Relaxed structures from a DFT study of an Al vacancy near the interface of pseudomorphic Al0.5Ga0.5N on GaN(0001)

They can include metastable forms and reference structures, such as a clean host or a free molecule. Learned potentials proposed many of the starting structures, and made any amorphous part.

A periodic cell (Al39Ga120N160, charge -1, net moment 2 μB), relaxed in HSE06:
319
Lattice="12.7344 0 0 0 11.0283 0 0 0 25.6158" pbc="T T T"
N 0.001 1.841 0.732
N 3.182 1.837 0.669
N 6.37 1.839 0.724
N 9.549 1.838 0.685
N 1.589 4.595 0.682
N 4.778 4.596 0.724
N 7.958 4.594 0.684
N 11.144 4.598 0.731
N 3.186 7.353 0.728
N 6.366 7.351 0.683
N 9.553 7.355 0.729
N 12.731 7.352 0.686
N 1.594 10.109 0.731
N 4.774 10.107 0.68
N 7.962 10.111 0.727
N 11.14 10.109 0.685
Ga 1.6 0.924 1.341
Ga 4.77 0.917 1.323
Ga 7.963 0.922 1.344
Ga 11.137 0.917 1.335
Ga 0.005 3.681 1.347
Ga 3.179 3.672 1.324
Ga 6.371 3.679 1.342
Ga 9.545 3.674 1.334
Ga 1.587 6.431 1.331
Ga 4.781 6.435 1.343
Ga 7.954 6.431 1.332
Ga 11.147 6.437 1.348
Ga 3.191 9.192 1.345
Ga 6.363 9.188 1.33
Ga 9.555 9.194 1.347
Ga 12.729 9.188 1.335
N 1.594 0.921 3.3
N 4.773 0.918 3.29
N 7.96 0.92 3.303
N 11.14 0.918 3.297
N 0.001 3.678 3.304
N 3.181 3.675 3.29
N 6.369 3.677 3.301
N 9.549 3.675 3.296
N 1.589 6.432 3.295
N 4.777 6.434 3.302
N 7.957 6.432 3.295
N 11.144 6.435 3.305
N 3.185 9.191 3.303
N 6.365 9.189 3.294
N 9.552 9.192 3.304
N 12.732 9.19 3.297
Ga 0 1.838 3.929
Ga 3.185 1.839 3.93
Ga 6.365 1.838 3.927
Ga 9.551 1.839 3.934
Ga 1.594 4.595 3.931
Ga 4.774 4.594 3.926
Ga 7.959 4.596 3.932
Ga 11.141 4.595 3.931
Ga 0.001 7.353 3.934
Ga 3.183 7.352 3.928
Ga 6.367 7.353 3.932
Ga 9.549 7.352 3.93
Ga 1.591 10.11 3.928
Ga 4.776 10.111 3.93
Ga 7.957 10.109 3.929
Ga 11.143 10.11 3.935
N -0.001 1.838 5.888
N 3.183 1.838 5.888
N 6.366 1.838 5.887
N 9.55 1.838 5.891
N 1.592 4.595 5.889
N 4.774 4.595 5.886
N 7.958 4.595 5.89
N 11.142 4.595 5.89
N 0 7.353 5.891
N 3.183 7.352 5.888
N 6.367 7.352 5.89
N 9.55 7.352 5.889
N 1.591 10.109 5.888
N 4.775 10.11 5.889
N 7.958 10.109 5.888
N 11.142 10.109 5.892
Ga 1.591 0.919 6.524
Ga 4.775 0.919 6.524
Ga 7.957 0.919 6.524
Ga 11.142 0.919 6.525
Ga -0.001 3.676 6.525
Ga 3.184 3.676 6.524
Ga 6.366 3.676 6.523
Ga 9.55 3.676 6.525
Ga 1.592 6.433 6.524
Ga 4.774 6.433 6.523
Ga 7.958 6.433 6.525
Ga 11.141 6.433 6.525
Ga 0 9.191 6.526
Ga 3.183 9.19 6.524
Ga 6.367 9.19 6.524
Ga 9.549 9.19 6.525
N 1.591 0.918 8.481
N 4.774 0.919 8.478
N 7.957 0.918 8.481
N 11.142 0.919 8.481
N 3.183 3.676 8.478
N 6.366 3.676 8.48
N 9.55 3.676 8.48
N 12.733 3.676 8.482
N 1.591 6.433 8.479
N 4.774 6.433 8.48
N 7.958 6.433 8.48
N 11.141 6.433 8.483
N -0.001 9.19 8.481
N 3.182 9.19 8.481
N 6.366 9.19 8.479
N 9.549 9.19 8.483
Ga 3.184 1.838 9.117
Ga 6.364 1.837 9.12
Ga 9.55 1.839 9.118
Ga 12.733 1.837 9.121
Ga 1.593 4.595 9.117
Ga 4.773 4.594 9.12
Ga 7.958 4.596 9.117
Ga 11.14 4.594 9.12
Ga 0 7.352 9.118
Ga 3.182 7.351 9.119
Ga 6.367 7.353 9.118
Ga 9.548 7.351 9.121
Ga 1.59 10.109 9.121
Ga 4.776 10.11 9.117
Ga 7.956 10.108 9.121
Ga 11.142 10.109 9.118
N 3.185 1.839 11.068
N 6.363 1.836 11.074
N 9.551 1.839 11.07
N 12.731 1.836 11.077
N 1.594 4.596 11.068
N 4.772 4.593 11.073
N 7.96 4.596 11.069
N 11.138 4.594 11.075
N 3.18 7.349 11.073
N 0.001 7.353 11.07
N 6.368 7.353 11.07
N 9.547 7.351 11.077
N 1.588 10.108 11.077
N 4.777 10.11 11.069
N 7.955 10.107 11.076
N 11.143 10.11 11.07
Ga 1.596 0.921 11.713
Ga 4.772 0.918 11.723
Ga 7.957 0.92 11.711
Ga 11.138 0.917 11.719
Ga 0.001 3.679 11.706
Ga 3.181 3.674 11.723
Ga 6.367 3.676 11.71
Ga 9.546 3.675 11.72
Ga 1.59 6.431 11.721
Ga 4.776 6.432 11.711
Ga 7.954 6.431 11.721
Ga 11.143 6.434 11.71
Ga 3.186 9.189 11.708
Ga 6.363 9.188 11.722
Ga 9.55 9.192 11.711
Ga 12.73 9.188 11.719
N 1.625 0.938 13.663
N 4.744 0.901 13.679
N 7.988 0.936 13.657
N 11.109 0.901 13.68
N 0.028 3.696 13.652
N 3.153 3.658 13.679
N 6.397 3.694 13.653
N 9.519 3.659 13.681
N 1.561 6.416 13.68
N 4.805 6.45 13.657
N 7.928 6.416 13.682
N 11.171 6.452 13.659
N 3.215 9.204 13.653
N 6.337 9.172 13.681
N 9.58 9.209 13.661
N 12.701 9.171 13.68
Ga -0.001 1.844 14.275
Al 3.19 1.841 14.286
Ga 6.365 1.84 14.295
Al 9.545 1.837 14.27
Al 1.592 4.592 14.276
Ga 4.777 4.594 14.295
Al 7.953 4.593 14.271
Ga 11.144 4.597 14.285
Al -0.001 7.349 14.272
Ga 3.187 7.35 14.29
Al 6.362 7.351 14.274
Ga 9.55 7.354 14.286
Ga 1.597 10.104 14.276
Al 4.773 10.11 14.277
Ga 7.957 10.113 14.29
Al 11.14 10.109 14.271
N 3.156 1.821 16.173
N 9.519 1.821 16.161
N 0.023 1.862 16.224
N 6.399 1.861 16.231
N 1.548 4.576 16.153
N 4.812 4.609 16.231
N 7.929 4.578 16.163
N 11.167 4.615 16.238
N 6.336 7.332 16.161
N 12.699 7.335 16.162
N 3.211 7.36 16.241
N 9.578 7.373 16.24
N 1.623 10.116 16.225
N 4.739 10.079 16.155
N 7.986 10.128 16.241
N 11.111 10.095 16.165
Al 1.609 0.927 16.752
Al 7.955 0.928 16.815
Ga 11.133 0.921 16.809
Al 0.009 3.686 16.803
Al 6.368 3.675 16.81
Ga 9.538 3.671 16.81
Ga 1.582 6.416 16.821
Al 4.783 6.424 16.816
Ga 7.945 6.427 16.812
Al 11.146 6.44 16.805
Al 3.197 9.188 16.806
Ga 6.348 9.186 16.823
Al 9.553 9.198 16.809
Ga 12.728 9.185 16.809
Ga 4.76 0.913 16.888
Ga 3.172 3.663 16.888
N 1.373 0.792 18.619
N 4.914 0.779 18.747
N 8.028 0.944 18.702
N 0.022 3.714 18.701
N 6.409 3.696 18.702
N 3.131 3.863 18.747
N 4.834 6.472 18.704
N 11.168 6.458 18.7
N 3.226 9.194 18.702
N 9.59 9.213 18.702
N 11.105 0.912 18.771
N 9.522 3.662 18.771
N 7.941 6.404 18.771
N 1.528 6.457 18.775
N 6.369 9.131 18.776
N 12.689 9.172 18.77
Ga 6.349 1.827 19.32
Al 9.543 1.841 19.336
Al 1.596 4.616 19.33
Ga 4.758 4.58 19.32
Al 7.948 4.583 19.335
Ga 11.144 4.611 19.335
Ga 3.2 7.336 19.325
Al 6.376 7.335 19.339
Ga 9.554 7.362 19.334
Al 12.713 7.358 19.338
Al 4.797 10.099 19.329
Ga 7.96 10.125 19.326
Al 11.136 10.117 19.334
Ga 12.71 1.89 19.357
Ga 1.621 10.057 19.354
N 9.521 1.824 21.235
N 1.54 4.593 21.239
N 7.929 4.574 21.234
N 6.343 7.326 21.239
N 12.689 7.338 21.236
N 4.75 10.065 21.239
N 11.108 10.095 21.233
N 0.021 1.863 21.309
N 6.414 1.86 21.304
N 4.818 4.621 21.304
N 11.17 4.617 21.305
N 3.215 7.366 21.302
N 9.582 7.373 21.303
N 1.621 10.114 21.308
N 7.994 10.13 21.301
N 3.147 1.816 21.494
Ga 4.809 0.889 21.825
Ga 3.175 3.719 21.826
Al 1.549 0.893 21.876
Al 7.968 0.925 21.86
Ga 11.123 0.916 21.869
Al 0.005 3.69 21.873
Al 6.372 3.678 21.86
Ga 9.54 3.674 21.865
Ga 1.578 6.438 21.862
Al 4.786 6.436 21.86
Ga 7.953 6.423 21.865
Al 11.144 6.438 21.869
Al 3.198 9.186 21.868
Ga 6.368 9.177 21.861
Al 9.554 9.196 21.863
Ga 12.715 9.181 21.868
N 1.614 0.932 23.773
N 4.75 0.894 23.82
N 7.999 0.939 23.764
N 11.107 0.9 23.831
N 0.032 3.698 23.771
N 3.148 3.667 23.821
N 6.405 3.698 23.765
N 9.518 3.657 23.83
N 1.555 6.419 23.829
N 7.929 6.413 23.83
N 4.812 6.457 23.765
N 11.177 6.454 23.768
N 3.218 9.209 23.768
N 6.339 9.169 23.829
N 9.588 9.211 23.764
N 12.698 9.171 23.831
Ga -0.001 1.846 24.395
Al 3.185 1.839 24.373
Ga 6.373 1.841 24.379
Al 9.546 1.837 24.399
Al 1.589 4.597 24.393
Ga 4.782 4.599 24.379
Al 7.955 4.593 24.397
Ga 11.146 4.6 24.391
Al 6.366 7.35 24.396
Ga 3.191 7.354 24.386
Ga 9.555 7.357 24.389
Al 12.73 7.351 24.399
Ga 1.598 10.105 24.393
Al 4.776 10.106 24.391
Ga 7.965 10.114 24.386
Al 11.138 10.108 24.4

A periodic cell (Al39Ga120N160, charge -2, net moment 1 μB), relaxed in HSE06:
319
Lattice="12.7344 0 0 0 11.0283 0 0 0 25.6158" pbc="T T T"
N 3.177 1.834 0.636
N 6.372 1.841 0.732
N 9.545 1.836 0.691
N 12.725 1.842 0.746
N 1.579 4.597 0.692
N 4.78 4.598 0.732
N 7.957 4.593 0.688
N 11.139 4.597 0.736
N 3.183 7.349 0.733
N 6.365 7.349 0.688
N 12.727 7.35 0.692
N 9.55 7.354 0.734
N 1.59 10.1 0.745
N 4.772 10.098 0.69
N 7.96 10.11 0.732
N 11.137 10.107 0.692
Ga 1.605 0.926 1.318
Ga 4.757 0.921 1.296
Ga 7.957 0.922 1.343
Ga 11.133 0.916 1.336
Ga 0.001 3.681 1.347
Ga 3.177 3.66 1.297
Ga 6.368 3.677 1.339
Ga 9.542 3.672 1.332
Ga 1.585 6.428 1.33
Ga 4.778 6.432 1.341
Ga 7.951 6.428 1.33
Ga 11.144 6.435 1.347
Ga 3.188 9.188 1.344
Ga 6.36 9.186 1.328
Ga 9.551 9.193 1.345
Ga 12.726 9.186 1.336
N 1.593 0.92 3.293
N 4.769 0.918 3.281
N 7.959 0.918 3.306
N 11.136 0.916 3.302
N 3.179 3.672 3.281
N 6.368 3.677 3.304
N 9.546 3.674 3.3
N 12.732 3.678 3.309
N 1.588 6.432 3.299
N 4.775 6.434 3.305
N 7.955 6.431 3.298
N 11.142 6.434 3.308
N 3.184 9.189 3.307
N 6.365 9.188 3.297
N 9.55 9.19 3.307
N 12.728 9.188 3.302
Ga 0.001 1.835 3.921
Ga 3.183 1.838 3.918
Ga 6.36 1.835 3.918
Ga 9.548 1.838 3.932
Ga 1.595 4.593 3.923
Ga 4.769 4.591 3.917
Ga 7.957 4.594 3.93
Ga 11.139 4.594 3.929
Ga 0 7.351 3.932
Ga 3.181 7.351 3.926
Ga 6.365 7.352 3.929
Ga 9.547 7.351 3.928
Ga 1.59 10.111 3.92
Ga 4.774 10.113 3.922
Ga 7.955 10.108 3.927
Ga 11.141 10.108 3.933
N -0.001 1.837 5.886
N 3.183 1.838 5.883
N 6.365 1.837 5.884
N 9.55 1.838 5.892
N 1.592 4.594 5.887
N 4.773 4.594 5.883
N 7.958 4.595 5.891
N 11.141 4.595 5.891
N 3.182 7.351 5.889
N 6.367 7.352 5.89
N 9.549 7.352 5.89
N 12.733 7.352 5.893
N 1.59 10.109 5.885
N 4.775 10.11 5.886
N 7.958 10.108 5.889
N 11.141 10.109 5.894
Ga 1.591 0.919 6.518
Ga 4.774 0.919 6.517
Ga 7.956 0.919 6.52
Ga 11.142 0.919 6.522
Ga 0 3.675 6.519
Ga 3.183 3.675 6.517
Ga 6.364 3.675 6.517
Ga 9.549 3.676 6.523
Ga 1.591 6.432 6.52
Ga 4.774 6.431 6.519
Ga 7.958 6.433 6.523
Ga 11.141 6.433 6.524
Ga 0 9.191 6.522
Ga 3.182 9.191 6.518
Ga 6.365 9.19 6.52
Ga 9.549 9.19 6.524
N 1.591 0.919 8.477
N 4.775 0.919 8.474
N 7.958 0.918 8.479
N 11.142 0.919 8.479
N -0.001 3.676 8.479
N 3.183 3.676 8.474
N 6.366 3.676 8.477
N 9.55 3.676 8.478
N 1.591 6.433 8.476
N 4.775 6.433 8.477
N 7.959 6.434 8.478
N 11.141 6.434 8.482
N 0 9.191 8.479
N 3.182 9.191 8.477
N 6.367 9.19 8.476
N 9.55 9.19 8.482
Ga -0.001 1.837 9.117
Ga 3.185 1.839 9.113
Ga 6.365 1.837 9.116
Ga 9.551 1.839 9.115
Ga 1.593 4.595 9.114
Ga 4.774 4.594 9.116
Ga 7.959 4.596 9.114
Ga 11.141 4.595 9.118
Ga 0.001 7.353 9.116
Ga 3.182 7.351 9.114
Ga 6.367 7.353 9.115
Ga 9.549 7.352 9.121
Ga 1.591 10.109 9.117
Ga 4.776 10.11 9.113
Ga 7.957 10.109 9.118
Ga 11.143 10.11 9.116
N 3.187 1.84 11.063
N 6.365 1.836 11.069
N 9.553 1.84 11.066
N 12.733 1.836 11.072
N 1.595 4.597 11.064
N 4.773 4.594 11.068
N 7.963 4.598 11.065
N 11.139 4.595 11.072
N 3.182 7.35 11.067
N 0.002 7.354 11.067
N 6.37 7.354 11.065
N 9.549 7.352 11.076
N 1.589 10.109 11.072
N 4.779 10.111 11.064
N 7.957 10.108 11.072
N 11.144 10.111 11.068
Ga 1.597 0.922 11.71
Ga 4.774 0.918 11.72
Ga 7.96 0.92 11.709
Ga 11.14 0.918 11.719
Ga 0.002 3.679 11.704
Ga 3.183 3.675 11.72
Ga 6.369 3.678 11.706
Ga 9.548 3.676 11.72
Ga 1.591 6.433 11.719
Ga 4.777 6.434 11.708
Ga 7.956 6.432 11.721
Ga 11.145 6.435 11.711
Ga 3.187 9.189 11.705
Ga 6.365 9.189 11.72
Ga 9.552 9.193 11.713
Ga 12.732 9.189 11.72
N 0.029 3.697 13.646
N 6.402 3.696 13.645
N 3.216 9.204 13.647
N 1.627 0.939 13.657
N 4.748 0.902 13.673
N 7.993 0.937 13.652
N 11.112 0.902 13.677
N 3.155 3.66 13.672
N 9.522 3.66 13.679
N 1.563 6.418 13.675
N 7.931 6.417 13.68
N 4.808 6.454 13.65
N 11.174 6.453 13.658
N 6.341 9.173 13.675
N 9.583 9.21 13.66
N 12.703 9.173 13.678
Ga 0.003 1.845 14.277
Al 3.193 1.843 14.284
Ga 6.371 1.843 14.291
Al 9.549 1.838 14.274
Al 1.593 4.595 14.273
Ga 4.782 4.597 14.291
Al 7.956 4.594 14.274
Ga 11.148 4.598 14.289
Al 0.002 7.351 14.276
Ga 3.189 7.352 14.293
Al 6.365 7.353 14.276
Ga 9.553 7.356 14.291
Ga 1.6 10.106 14.278
Al 4.775 10.108 14.274
Ga 7.959 10.114 14.294
Al 11.143 10.111 14.276
N 1.545 4.58 16.143
N 4.74 10.074 16.144
N 3.161 1.823 16.165
N 9.524 1.823 16.161
N 0.028 1.863 16.221
N 6.41 1.867 16.218
N 4.822 4.614 16.218
N 7.935 4.58 16.161
N 11.17 4.617 16.239
N 6.34 7.333 16.16
N 12.701 7.338 16.162
N 3.213 7.36 16.24
N 9.581 7.375 16.241
N 1.626 10.119 16.222
N 7.988 10.13 16.241
N 11.114 10.097 16.167
Al 1.616 0.931 16.756
Al 7.958 0.931 16.823
Ga 11.139 0.924 16.82
Al 0.015 3.687 16.809
Al 6.371 3.677 16.813
Ga 9.541 3.672 16.818
Ga 1.585 6.415 16.83
Al 4.786 6.424 16.823
Ga 7.947 6.428 16.819
Al 11.15 6.442 16.811
Al 3.2 9.19 16.812
Ga 6.348 9.189 16.831
Al 9.556 9.202 16.816
Ga 12.733 9.188 16.82
Ga 4.771 0.912 16.879
Ga 3.178 3.674 16.879
N 1.367 0.789 18.616
N 4.95 0.762 18.715
N 8.039 0.946 18.704
N 0.026 3.713 18.702
N 6.411 3.698 18.699
N 3.134 3.901 18.715
N 4.839 6.479 18.705
N 11.17 6.46 18.703
N 3.227 9.198 18.703
N 9.593 9.214 18.706
N 11.111 0.914 18.776
N 9.526 3.663 18.774
N 7.944 6.403 18.774
N 1.526 6.465 18.778
N 6.375 9.127 18.778
N 12.692 9.175 18.775
Ga 6.344 1.825 19.33
Al 9.548 1.841 19.346
Al 1.604 4.616 19.338
Ga 4.754 4.578 19.33
Al 7.947 4.58 19.341
Ga 11.151 4.609 19.344
Ga 3.203 7.339 19.333
Al 6.377 7.335 19.348
Ga 9.556 7.363 19.342
Al 12.715 7.363 19.348
Al 4.8 10.106 19.337
Ga 7.96 10.129 19.332
Al 11.139 10.12 19.344
Ga 12.724 1.89 19.379
Ga 1.627 10.066 19.376
N 9.519 1.821 21.242
N 1.54 4.592 21.242
N 7.928 4.573 21.239
N 6.342 7.326 21.246
N 12.688 7.338 21.244
N 4.748 10.066 21.241
N 11.106 10.095 21.24
N 0.019 1.862 21.323
N 6.409 1.858 21.306
N 4.814 4.618 21.307
N 11.17 4.616 21.311
N 3.214 7.367 21.307
N 9.581 7.372 21.309
N 1.619 10.114 21.321
N 7.993 10.129 21.305
N 3.131 1.807 21.535
Ga 4.741 0.924 21.817
Ga 3.172 3.643 21.818
Al 1.605 0.926 21.894
Al 7.955 0.927 21.863
Ga 11.13 0.918 21.877
Al 0.013 3.686 21.879
Al 6.361 3.672 21.86
Ga 9.539 3.671 21.869
Ga 1.582 6.427 21.865
Al 4.781 6.426 21.863
Ga 7.948 6.422 21.869
Al 11.145 6.438 21.873
Al 3.198 9.192 21.873
Ga 6.357 9.184 21.864
Al 9.553 9.198 21.867
Ga 12.722 9.185 21.876
N 1.569 0.907 23.81
N 4.775 0.875 23.845
N 7.999 0.938 23.769
N 11.095 0.897 23.84
N 0.029 3.696 23.78
N 3.145 3.699 23.846
N 6.403 3.696 23.769
N 9.515 3.655 23.836
N 1.55 6.423 23.836
N 7.927 6.41 23.836
N 4.813 6.46 23.77
N 11.172 6.45 23.774
N 3.216 9.209 23.777
N 6.341 9.163 23.835
N 9.584 9.208 23.77
N 12.687 9.163 23.84
Al 3.177 1.835 24.271
Ga 6.366 1.834 24.378
Al 9.54 1.834 24.4
Ga 12.726 1.838 24.402
Al 1.593 4.598 24.396
Ga 4.772 4.598 24.378
Al 7.95 4.588 24.397
Ga 11.145 4.595 24.391
Al 6.363 7.348 24.395
Al 12.726 7.348 24.401
Ga 3.188 7.354 24.384
Ga 9.552 7.354 24.389
Ga 1.588 10.102 24.4
Al 4.778 10.108 24.394
Ga 7.96 10.114 24.384
Al 11.134 10.107 24.401

A periodic cell (Al39Ga120N160, charge -3), relaxed in HSE06:
319
Lattice="12.7344 0 0 0 11.0283 0 0 0 25.6158" pbc="T T T"
N 3.178 1.835 0.589
N 6.376 1.843 0.737
N 9.545 1.836 0.692
N 12.722 1.843 0.745
N 1.575 4.6 0.694
N 4.785 4.6 0.736
N 7.958 4.594 0.69
N 11.138 4.597 0.736
N 3.184 7.348 0.732
N 6.367 7.349 0.691
N 12.725 7.35 0.692
N 9.55 7.354 0.735
N 1.589 10.095 0.744
N 4.773 10.092 0.693
N 7.96 10.11 0.733
N 11.136 10.107 0.689
Ga 1.618 0.934 1.285
Ga 4.744 0.928 1.265
Ga 7.958 0.922 1.342
Ga 11.135 0.915 1.331
Ga 3.176 3.644 1.265
Ga 0.001 3.68 1.342
Ga 6.369 3.677 1.338
Ga 9.543 3.671 1.329
Ga 1.585 6.429 1.326
Ga 4.777 6.432 1.339
Ga 7.952 6.428 1.328
Ga 11.144 6.435 1.343
Ga 3.187 9.188 1.339
Ga 6.36 9.187 1.327
Ga 9.552 9.194 1.341
Ga 12.726 9.187 1.33
N 1.594 0.921 3.279
N 4.769 0.918 3.268
N 7.96 0.918 3.307
N 11.136 0.915 3.301
N 3.179 3.671 3.268
N 6.369 3.677 3.305
N 9.546 3.674 3.3
N 12.732 3.678 3.308
N 1.588 6.433 3.298
N 4.775 6.435 3.306
N 7.956 6.431 3.299
N 11.141 6.433 3.308
N 3.184 9.188 3.305
N 6.366 9.187 3.298
N 9.55 9.19 3.307
N 12.727 9.187 3.3
Ga 0.004 1.833 3.91
Ga 3.183 1.838 3.903
Ga 6.356 1.833 3.909
Ga 9.549 1.837 3.929
Ga 1.598 4.59 3.913
Ga 4.766 4.589 3.908
Ga 7.956 4.594 3.928
Ga 11.14 4.593 3.926
Ga 0 7.352 3.928
Ga 3.181 7.352 3.923
Ga 6.365 7.352 3.927
Ga 9.547 7.351 3.926
Ga 1.59 10.115 3.909
Ga 4.774 10.117 3.912
Ga 7.956 10.108 3.925
Ga 11.141 10.108 3.93
N -0.001 1.836 5.88
N 3.183 1.837 5.875
N 6.364 1.836 5.879
N 9.549 1.838 5.891
N 1.592 4.594 5.881
N 4.772 4.593 5.878
N 7.958 4.595 5.891
N 11.14 4.595 5.889
N 3.182 7.351 5.887
N 6.366 7.352 5.889
N 9.549 7.352 5.889
N 12.733 7.351 5.89
N 1.59 10.11 5.879
N 4.775 10.11 5.881
N 7.958 10.108 5.888
N 11.141 10.108 5.891
Ga 1.592 0.919 6.512
Ga 4.772 0.92 6.512
Ga 7.955 0.919 6.518
Ga 11.143 0.92 6.518
Ga 0.001 3.674 6.514
Ga 3.183 3.673 6.512
Ga 6.363 3.674 6.514
Ga 9.549 3.676 6.522
Ga 1.591 6.431 6.517
Ga 4.773 6.43 6.516
Ga 7.957 6.433 6.522
Ga 11.141 6.433 6.522
Ga 0.001 9.191 6.518
Ga 3.182 9.192 6.513
Ga 6.364 9.191 6.518
Ga 9.549 9.19 6.523
N 1.591 0.919 8.472
N 4.774 0.919 8.469
N 7.957 0.918 8.477
N 11.142 0.919 8.475
N -0.001 3.676 8.474
N 3.183 3.675 8.469
N 6.366 3.675 8.474
N 9.55 3.676 8.477
N 1.591 6.432 8.473
N 4.775 6.432 8.475
N 7.959 6.434 8.477
N 11.141 6.434 8.48
N 0 9.19 8.474
N 3.182 9.19 8.473
N 6.366 9.19 8.474
N 9.549 9.19 8.48
Ga 0 1.837 9.116
Ga 3.184 1.838 9.112
Ga 6.364 1.837 9.117
Ga 9.551 1.838 9.116
Ga 1.593 4.595 9.113
Ga 4.772 4.593 9.116
Ga 7.958 4.595 9.115
Ga 11.141 4.594 9.118
Ga 0.001 7.353 9.116
Ga 3.182 7.351 9.114
Ga 6.366 7.353 9.116
Ga 9.549 7.352 9.122
Ga 1.591 10.109 9.116
Ga 4.775 10.111 9.113
Ga 7.956 10.109 9.119
Ga 11.143 10.11 9.116
N 3.186 1.839 11.058
N 6.364 1.836 11.067
N 9.553 1.84 11.064
N 12.732 1.836 11.067
N 1.595 4.597 11.061
N 4.772 4.594 11.067
N 7.962 4.597 11.064
N 11.139 4.595 11.069
N 3.181 7.35 11.065
N 0.002 7.353 11.065
N 6.369 7.354 11.065
N 9.548 7.352 11.075
N 1.589 10.108 11.067
N 4.778 10.111 11.061
N 7.957 10.108 11.071
N 11.144 10.11 11.065
Ga 1.596 0.921 11.713
Ga 4.771 0.918 11.725
Ga 7.959 0.921 11.713
Ga 11.141 0.918 11.723
Ga 0.003 3.678 11.708
Ga 3.181 3.673 11.725
Ga 6.368 3.677 11.71
Ga 9.548 3.675 11.723
Ga 1.591 6.431 11.723
Ga 4.776 6.433 11.712
Ga 7.955 6.432 11.725
Ga 11.145 6.435 11.714
Ga 3.186 9.19 11.709
Ga 6.364 9.19 11.724
Ga 9.553 9.194 11.717
Ga 12.733 9.19 11.724
N 1.625 0.938 13.649
N 0.03 3.697 13.643
N 6.401 3.696 13.646
N 3.217 9.204 13.644
N 4.745 0.902 13.673
N 7.991 0.937 13.653
N 11.112 0.901 13.674
N 3.154 3.658 13.672
N 9.522 3.659 13.678
N 1.562 6.418 13.675
N 7.93 6.417 13.68
N 4.807 6.452 13.651
N 11.174 6.453 13.657
N 6.339 9.173 13.676
N 9.583 9.211 13.66
N 12.702 9.173 13.675
Ga 0.007 1.843 14.293
Al 3.184 1.838 14.3
Ga 6.367 1.841 14.301
Al 9.551 1.836 14.281
Al 1.592 4.593 14.281
Ga 4.778 4.594 14.301
Al 7.956 4.593 14.278
Ga 11.15 4.596 14.295
Al 0.002 7.354 14.283
Ga 3.188 7.354 14.3
Al 6.363 7.353 14.281
Ga 9.555 7.356 14.296
Ga 1.6 10.111 14.294
Al 4.771 10.11 14.282
Ga 7.959 10.115 14.3
Al 11.146 10.112 14.284
N 1.546 4.578 16.148
N 4.739 10.075 16.149
N 3.152 1.818 16.169
N 9.522 1.821 16.161
N 0.023 1.869 16.218
N 6.406 1.867 16.224
N 4.821 4.613 16.224
N 7.934 4.581 16.162
N 11.168 4.617 16.239
N 6.339 7.334 16.161
N 12.7 7.336 16.164
N 3.213 7.358 16.241
N 9.581 7.375 16.243
N 1.629 10.11 16.219
N 7.987 10.13 16.243
N 11.114 10.097 16.168
Al 7.957 0.933 16.828
Ga 11.15 0.925 16.842
Al 0.015 3.68 16.818
Al 6.37 3.678 16.816
Ga 9.543 3.669 16.822
Ga 1.583 6.412 16.836
Al 4.783 6.424 16.829
Ga 7.946 6.429 16.822
Al 11.153 6.441 16.818
Ga 0.005 9.194 16.842
Al 3.193 9.193 16.822
Ga 6.344 9.193 16.837
Al 9.559 9.204 16.822
Al 1.603 0.922 16.865
Ga 4.75 0.918 16.898
Ga 3.173 3.654 16.898
N 1.424 0.818 18.646
N 4.963 0.766 18.73
N 8.035 0.949 18.706
N 0.025 3.706 18.705
N 6.416 3.704 18.701
N 3.147 3.915 18.73
N 11.164 6.446 18.708
N 4.841 6.489 18.708
N 3.222 9.197 18.706
N 9.585 9.211 18.71
N 11.081 0.912 18.784
N 9.522 3.663 18.777
N 7.943 6.405 18.777
N 1.524 6.458 18.781
N 6.374 9.13 18.781
N 12.672 9.145 18.783
Ga 0.049 1.83 19.339
Ga 6.354 1.829 19.328
Al 9.55 1.838 19.346
Al 1.601 4.607 19.334
Ga 4.762 4.594 19.328
Al 7.951 4.583 19.342
Ga 11.158 4.593 19.343
Al 6.378 7.341 19.348
Ga 3.193 7.35 19.331
Ga 9.56 7.362 19.341
Al 12.711 7.358 19.348
Ga 1.607 10.146 19.337
Al 4.788 10.108 19.333
Ga 7.959 10.133 19.332
Al 11.144 10.122 19.337
N 9.518 1.825 21.246
N 1.54 4.592 21.241
N 7.93 4.576 21.243
N 6.346 7.329 21.247
N 12.686 7.332 21.248
N 4.749 10.065 21.24
N 11.105 10.094 21.241
N 0.02 1.862 21.319
N 6.418 1.863 21.307
N 4.824 4.627 21.307
N 11.17 4.614 21.315
N 3.214 7.366 21.311
N 9.581 7.372 21.312
N 1.618 10.112 21.317
N 7.993 10.131 21.309
Ga 4.781 0.907 21.829
N 3.155 1.821 21.818
Ga 3.177 3.687 21.829
Al 1.584 0.913 21.883
Al 7.963 0.929 21.865
Ga 11.137 0.922 21.864
Al 0.013 3.676 21.869
Al 6.365 3.675 21.863
Ga 9.542 3.67 21.868
Ga 1.579 6.429 21.862
Al 4.784 6.435 21.863
Ga 7.951 6.424 21.868
Al 11.146 6.434 21.872
Al 3.189 9.196 21.864
Ga 6.359 9.184 21.863
Al 9.556 9.199 21.864
Ga 12.727 9.187 21.863
N 1.531 0.884 23.809
N 8.005 0.938 23.772
N 11.088 0.897 23.838
N 0.03 3.697 23.779
N 6.404 3.697 23.773
N 9.515 3.655 23.839
N 1.546 6.43 23.837
N 7.929 6.408 23.838
N 11.169 6.448 23.776
N 4.818 6.468 23.771
N 3.217 9.209 23.776
N 6.347 9.157 23.837
N 9.583 9.207 23.771
N 12.681 9.157 23.837
N 4.817 0.852 23.854
N 3.147 3.747 23.854
Al 3.177 1.834 24.072
Ga 6.375 1.833 24.383
Al 9.543 1.833 24.397
Ga 12.72 1.836 24.397
Al 1.588 4.608 24.398
Ga 4.776 4.607 24.382
Al 7.952 4.588 24.396
Ga 11.147 4.593 24.387
Al 6.368 7.348 24.395
Ga 3.187 7.356 24.378
Ga 9.553 7.355 24.386
Al 12.722 7.35 24.396
Ga 1.582 10.095 24.395
Al 4.783 10.1 24.397
Ga 7.961 10.114 24.381
Al 11.135 10.108 24.393
